First-principles data

r²SCAN+rVV10 gives the band of the bend of OH bonded to Si (mixed with the motion of the slab's own bonds; the lower in wavenumber of 2 such; 2 modes per cell) at the reacting site after the step O-SiMe3* + ZrCl4 → O-ZrCl3* + SiMe3Cl (earlier: SiMe3(NMe2) binds at O-H and loses NMe2 as HNMe2) on α-cristobalite SiO2(101) with 4.9 single silanols per nm² (1.6 nm² cell) (remark: not checked against measurements; the product may have lower forms; less sure, as it couples to atoms that were held) an IR intensity per cell with the field normal to the surface of 110 km/mol.
r²SCAN with semicore states gives an O atom (bonded to 2 In and 2 Ga at 1.84 to 2.32 Å) in amorphous In-Ga oxide (In:Ga = 1:2) (defect-free, quenched sample 3) (remark: such values missed their lab check; a learned potential made the glass) a nuclear quadrupole coupling constant C_Q of ¹⁷O of 1.81 MHz.
HSE06 on r²SCAN geometries predicts that an O atom (bonded to 1 In, 1 Ga and 1 Zn; to 1 In, 2 Ga and 1 Zn without the defect; 3.02 Å from the defect) at interstitial H (charge +1; as a hydroxyl; nearest metals Zn at 2.4 Å, Zn at 2.4 Å, Zn at 2.5 Å, Ga at 2.6 Å and Zn at 2.6 Å) in amorphous In-Ga-Zn oxide (In:Ga:Zn = 1:3:6) (remark: such values missed their lab check; a learned potential made the glass) has a nuclear quadrupole coupling constant C_Q of ¹⁷O of 4.22 MHz.
DFT-PBEsol predicts that Mg diffusion along the coincidence interface of Ir(111) with Ti-terminated TiN(111) (matched at 16:13 surface cells, rotated by 13.9°, TiN strained by 0.8% and 0.8%) (remark: the same calculation in r2SCAN missed its lab check; an idealized interface; metastable, as the host can rebuild around the defect) has a segregation energy referenced to the solute's lowest-energy site in bulk Ir (negative values favor segregation) of -0.14 eV.
r²SCAN+rVV10 predicts that Pca2₁ HfO2 with 6.25% Ce on the cation sites ((001) epitaxial film, biaxial strain of +3%, alloy modelled by one Hf30Ce2O64 SQS, spatially uniform switching by oxygen transit through the metal planes, via Pbcm) (remark: not checked against measurements) has a ΔEsw (switching barrier) of 172.5 meV per formula unit, a relative energy of the reversed state (initial state = 0, dopants not redistributed) of -0.1 meV per formula unit and a half of the polarisation reversal 2P_s along the c-axis of 74.7 μC/cm2.
rev-vdW-DF2 gives scission of surface-bound Pt(C2H4)F5 into surface-bound PtF5 and C2H4 on Pt(111) (remark: this method missed its lab check) a reaction barrier measured from the adsorbed reactant of 1.42 eV.
harmonic transition-state theory on rev-vdW-DF2 predicts that the reaction Mo(C6H6)2* → Mo(C6H6)* + C6H6* on Si-terminated tetragonal MoSi2(112) precovered with 1.2 C6H6 per nm² (surface cell area 1.65 nm²) (remark: this method missed its lab check on clean surfaces' barriers; an adsorbed state may be short-lived; the path may rise further; only an estimate, as no saddle converged; may be too fast, as any rise to the separated fragments isn't counted) has a log10(k1/s⁻¹), forward step, T = 200 °C of 11.6, a log10(k1/s⁻¹), forward step, T = 300 °C of 11.7 and a log10(k1/s⁻¹), forward step, T = 400 °C of 11.7.
DFT-PBEsol gives the band of the symmetric C-H stretch of CH2 bonded to C and O (3 modes per cell) at the reacting site after the step O-H* + Si(OEt)4 → O-Si(OEt)3* + EtOH on amorphous InGaZnO4 with 6.9 OH/nm² (cell area 1.2 nm²) (remark: such values missed their lab check in r2SCAN+rVV10; one small patch, and a learned potential made the glass; the product may have lower forms) an intensity-weighted band center in the harmonic approximation of 2937 1/cm.
PBE0-D3(BJ)/SMD//B3LYP-D4 with 12 explicit outer waters predicts that [Cu(C6H5N3)(H2O)5]²⁺ + C6H5N3 ⇌ [Cu(C6H5N3)2(H2O)4]²⁺ + H2O in water (ligand, in any protonation state: benzotriazole) (remark: the same calculation in ωB97M-V/SMD missed its lab check; the method's mean absolute error on like measurements is 3.3 log units) has a log10 K_assoc at T = 25 °C of 2.7.
PBEsol on HSE06 geometries predicts that a defect pair of boron substituting for magnesium and sodium substituting for magnesium in rock-salt MgO (charge +1, spin 1/2, about C1 symmetry, nucleus: B with 3 O at 1.38 to 1.41 Å and 3 Mg at 2.41 to 2.45 Å, part of the defect, 2.96 Å from the atom with the most spin) has a ¹¹B isotropic HFCC of -0.08 MHz, a dipolar hyperfine coupling T of ¹¹B (A∥ = a_iso + 2T) of 0.54 MHz, a CQ(¹¹B) of 3.19 MHz and a ∫(ρ↑ − ρ↓) dV over the atom's Voronoi cell of 0.000 electrons.
RPBE//rev-vdW-DF2 predicts that the reaction IrCp(CO)2* → Ir(CO)2* + (Cp)* on Ir(111) precovered with 1.2 (Cp) per nm² (surface cell area 1.61 nm²) has an apparent activation barrier, referenced to the gas-phase reactant of -0.54 eV and a change in apparent activation energy relative to the clean surface, both measured from the gas phase of 0.39 eV.
HSE06-D3(BJ)//r²SCAN+rVV10 predicts that the ligand transfer F* + SiH4 → H* + SiH3F, which hands H to a top Ga atom (originally bonded to 3 F and 2 O) on fluorinated β-Ga2O3(010), θ(F) = 11.6 nm⁻² (1.37 nm² surface cell) (remark: r2SCAN+rVV10 missed its lab check on barriers; the surface is metastable, as it has a lower form) has an activation energy from the adsorbed state of 0.41 eV, an ETS relative to the separated reactants of -0.21 eV, an activation energy of the reverse reaction, measured from the adsorbed products of 0.87 eV and an Ea,overall (largest rise from any state to a later one, incl. desorption) of 0.76 eV.